{"formula": "Ag2CuAl9", "sg": "No. 12", "xc": "PET-OMat-S (machine-learned potential)", "remark": "without LO-TO splitting", "top zone-centre optical mode [1/cm]": 301}
{"formula": "Au2CuGe4", "sg": "No. 166", "xc": "PET-OMat-S (machine-learned potential)", "remark": "without LO-TO splitting", "top zone-centre optical mode [1/cm]": 216}
{"formula": "Sn3NbN", "sg": "No. 221", "xc": "PBEsol", "remark": "without LO-TO splitting", "top zone-centre optical mode [1/cm]": 305}
{"formula": "TiPt2Al", "sg": "P4/mmm", "case": "-3% biaxial strain in the (001) plane, other dimensions held", "xc": "PBEsol", "remark": "without LO-TO splitting", "top zone-centre optical mode [1/cm]": 391}
{"formula": "TiZr2Ru4Ge2Si2", "sg": "No. 71", "xc": "PBEsol", "remark": "without LO-TO splitting", "top zone-centre optical mode [1/cm]": 439}
{"formula": "Ba4MgIn3", "sg": "No. 166", "xc": "PBEsol", "remark": "without LO-TO splitting", "top zone-centre optical mode [1/cm]": 145}
{"formula": "Cs2ZnClI3", "sg": "No. 71", "xc": "PBEsol", "remark": "without LO-TO splitting", "top zone-centre optical mode [1/cm]": 135}
{"formula": "LaNi2Sb2", "sg": "No. 139", "xc": "PBEsol", "remark": "without LO-TO splitting", "top zone-centre optical mode [1/cm]": 243}
{"formula": "NiPdTi2", "sg": "No. 6", "xc": "MACE-MPA-0 (machine-learned potential)", "remark": "doubtful; without LO-TO splitting", "top zone-centre optical mode [1/cm]": 243}
{"formula": "Au7Pb", "sg": "No. 225", "xc": "HSE06", "remark": "without LO-TO splitting", "top zone-centre optical mode [1/cm]": 131}
{"formula": "CoAu4Ni2Cu", "sg": "No. 99", "xc": "PET-OMat-S (machine-learned potential)", "remark": "without LO-TO splitting", "top zone-centre optical mode [1/cm]": 213}
{"formula": "SrTiH4", "sg": "No. 166", "case": "2 GPa", "xc": "HSE06", "remark": "without LO-TO splitting", "top zone-centre optical mode [1/cm]": 1573}
{"formula": "Co3Ni5", "sg": "No. 119", "xc": "MACE-MPA-0 (machine-learned potential)", "remark": "without LO-TO splitting", "top zone-centre optical mode [1/cm]": 261}
{"formula": "ZnHg4Se2Te3", "sg": "No. 119", "xc": "Stillinger-Weber (force field)", "remark": "without LO-TO splitting", "top zone-centre optical mode [1/cm]": 261}
{"formula": "MnAl2Sn", "sg": "P63/mmc", "xc": "MACE-MPA-0 (machine-learned potential)", "remark": "without LO-TO splitting", "top zone-centre optical mode [1/cm]": 317}
{"formula": "FrKNaAuTe2", "sg": "No. 156", "xc": "PET-MAD-S 1.6 (machine-learned potential)", "remark": "without LO-TO splitting", "top zone-centre optical mode [1/cm]": 242}
{"formula": "Co3CuAl3", "sg": "No. 160", "xc": "SevenNet-0 (machine-learned potential)", "remark": "without LO-TO splitting", "top zone-centre optical mode [1/cm]": 375}
{"formula": "Sr4AuHg3", "sg": "No. 25", "xc": "SevenNet-0 (machine-learned potential)", "remark": "without LO-TO splitting", "top zone-centre optical mode [1/cm]": 88}
{"formula": "Li3ScBi2", "sg": "No. 164", "xc": "SevenNet-0 (machine-learned potential)", "remark": "without LO-TO splitting", "top zone-centre optical mode [1/cm]": 315}
{"formula": "Zr3TiS", "sg": "Pm-3m", "xc": "MACE-MPA-0 (machine-learned potential)", "remark": "without LO-TO splitting", "top zone-centre optical mode [1/cm]": 403}
{"formula": "PbTaNO2", "sg": "No. 74", "xc": "SevenNet-0 (machine-learned potential)", "remark": "without LO-TO splitting", "top zone-centre optical mode [1/cm]": 896}
{"formula": "YRu", "sg": "No. 194", "xc": "PET-OMAD-S (machine-learned potential)", "remark": "without LO-TO splitting", "top zone-centre optical mode [1/cm]": 309}
{"formula": "CoIr2In3", "sg": "P-3m1", "xc": "r²SCAN", "remark": "doubtful; without LO-TO splitting", "top zone-centre optical mode [1/cm]": 178}
{"formula": "NaUS4", "sg": "No. 166", "xc": "PBEsol", "remark": "without LO-TO splitting", "top zone-centre optical mode [1/cm]": 356}